Calculated properties

CaCs2GeBr6 (Fm-3m)
functional: r2SCAN+rVV10
EFG Vzz (Cs): 0.00 ×10²¹ V/m²
EFG Vzz (Ca): 0.00 ×10²¹ V/m²
EFG Vzz (Ge): 0.00 ×10²¹ V/m²
EFG Vzz (Br): 17.6 ×10²¹ V/m²
ηQ(Br): 0.00
abs(CQ) for Br: 131 MHz

HfZrMoPd (F-43m)
functional: r²SCAN
interband contribution to ε2 at 0.5 eV: 84
interband contribution to ε2 at 0.75 eV: 74
interband contribution to ε2 at 1 eV: 65
interband contribution to ε2 at 1.25 eV: 60
interband contribution to ε2 at 1.5 eV: 36
interband contribution to ε2 at 2 eV: 21

Sr2NiRh3Sn4 (P-4m2)
functional: r²SCAN
E_f: -0.6 eV per atom

Ca3USc2P6 (C2/m)
functional: r²SCAN
electron effective mass along [010]: 4.9 m_e
electron effective mass me* at 4° from c: 6.7 m_e
me* at 4° from the (100) plane normal: 7.2 m_e

yttrium manganese boride Y2Mn5B4 (Fmmm)
functional: r²SCAN
EFG Vzz (Y): -5.46 ×10²¹ V/m²
ηQ(Y): 0.23
EFG Vzz (B): 0.86 ×10²¹ V/m²
ηQ(B): 0.50
abs(CQ) for B: 0.849 MHz
highest ν_NQR(B): 0.442 MHz

CsCl2F (P4/mmm)
functional: r2SCAN+rVV10
calculated band gap: 2.9 eV

barium platinum tin arsenide Ba2Pt4SnAs3 (P-4m2)
functional: r²SCAN
barium 5d density of states at the Fermi energy per eV per barium atom: 0.47
platinum 5d density of states at the Fermi energy per eV per platinum atom: 0.47
tin 5s density of states at the Fermi energy per eV per tin atom: 0.13
tin 5p density of states at the Fermi energy per eV per tin atom: 0.42
arsenic 4s density of states at the Fermi energy per eV per arsenic atom: 0.072
arsenic 4p density of states at the Fermi energy per eV per arsenic atom: 0.55

GeS (P63mc)
functional: r2SCAN+rVV10
mean Bader charge on germanium atoms: 0.81 e
mean Bader charge on sulfur atoms: -0.81 e

GaLiSeS (Cc)
functional: r²SCAN
single-crystal elastic constant C46: -1.2 GPa

samarium ruthenium boride SmRu2B2 (Fddd), 99Ru nuclear gamma resonance (NGR) spectrum
functional: r²SCAN
Ru isomer shift relative to Ru metal: 0.01 mm/s
quadrupole coupling eQV_zz at the Ru site: 0.89 mm/s
EFG Vzz (Ru): 11.5 ×10²¹ V/m²
ηQ(Ru): 0.63

Ca6AgIn2 intermetallic (P-3m1)
functional: r²SCAN
maximum ρλ over the transport axes: 116 ×10⁻¹⁶ Ω m²
spin polarization of the current: 19 %

YZrSb (P4/nmm)
functional: r2SCAN+rVV10
ωp: 3.30 eV
RMS Fermi velocity: 3.92 ×10⁵ m/s
bulk resistivity × electron mean free path: 19.9 ×10⁻¹⁶ Ω m²
ωp,min: 2.07 eV
largest intraband plasma frequency: 3.77 eV
ρ × λ (best axis): 15.7 ×10⁻¹⁶ Ω m²

Co4Ni7Pt intermetallic (P-1)
functional: r²SCAN
single-crystal elastic constant C44: 99.2 GPa
single-crystal elastic constant C55: 79.2 GPa
single-crystal elastic constant C66: 128 GPa
single-crystal elastic constant C14: 0.6 GPa
single-crystal elastic constant C15: -35.6 GPa
single-crystal elastic constant C16: 0.0 GPa

VTaSi2As2 (P4mm)
functional: r²SCAN
shear modulus: 114 GPa
tensile modulus: 277 GPa
ν: 0.22
volumetric mass density: 7.98 g cm⁻³
bulk modulus B: 162 GPa
AU: 0.16

samarium terbium nitride Sm3Tb5N8 (R-3m)
functional: r2SCAN shifted to the HSE06 gap
long-wavelength index of refraction: 3.35
clamped-ion dielectric permittivity ε(∞): 11.2
RI at 589 nm: 2.81
birefringence Δn at long wavelengths: 0.006
optical anisotropy Δn (589 nm): 0.006
energy at which direct absorption first reaches 1 per micrometre: 0.91 eV

Bi2EuO4Cl (P4/mmm)
functional: HSE06
calculated Eg (direct): 2.34 eV